DFT results

crystal	system	functional	remark	bond length C-H [Å]	bond length C-O [Å]	shortest bond length C-C [Å]	longest bond length C-C [Å]	height above the adsorbate-free surface's top heavy atom [Å]
(101) surface of α-cristobalite SiO₂ with a single-silanol density of 4.9 nm⁻²	C atom (in C13H17O4Zr; bonded to H, O and 2 C; one of 2 alike) of the adsorbed product of the step O-Zr(MeCp)2(OMe)* + O3 → O-Zr(MeCp)(OMe)(MeCpO3)* (earlier: Zr(MeCp)2Me(OMe) binds at O-H and loses Me as CH4), coverage 0.61 per nm²	r²SCAN+rVV10	the product may have lower forms	1.09	1.44	1.50	1.56	1.8